First-principles data

| Crystal | Symmetry | System | Method | Calculated band gap [eV] |
|---|---|---|---|---|
| PtFe$_3$ | P4/mmm, no. 123 | - | PBE | 0.00 |
| ordered Ge$_{0.5}$Si$_{0.5}$O$_2$ | C2, no. 5 | uniaxial strain ε = -0.5% along [001] | LDA | 4.00 |